Calculated properties

r2SCAN predicts that Ga2SiTe (I-42d) (+2% uniaxial strain along [001], other dimensions held) has a lowest optical phonon at the zone centre (negative if imaginary) of 66.49 cm⁻¹.
PBEsol gives Ti$_3$Mn (Immm) (remark: without LO-TO splitting) a highest zone-center phonon frequency of 271 cm-1.
rVV10 gives Nb4Si3GeS4 (I-42m) a lowest optical phonon at the zone centre (negative if imaginary) of 100.9 cm⁻¹.
r2SCAN gives TiAl (P6$_3$/mmc) a density of 3.747 g/cm³, a mean distance to the nearest neighbour of 2.842 Å, a lattice constant a of 2.883 Å, a lattice constant c of 9.213 Å and a mean distance from the Ti site to its 12 nearest neighbours of 2.863 Å. When TiAl (P4/mmm) is measured, the density is 3.91 g/cm³.
PBEsol gives K$_4$Li$_4$SeS$_3$ (I4mm) a bulk modulus of 29 GPa.
r2SCAN predicts that ScGe (Cmcm) has a density of states within about 0.2 eV of the Fermi level of 0.470 states/eV per atom and a mean Fermi velocity of 4.775 10⁵ m/s.
PBEsol+D3(BJ) predicts that Mg$_3$ZnO$_4$ (Pmmm) (at 12 GPa) has a calculated band gap of 3.35 eV.
PBEsol predicts that WSe$_3$ (P2$_1$/c) has a formation energy of -0.13 eV/atom.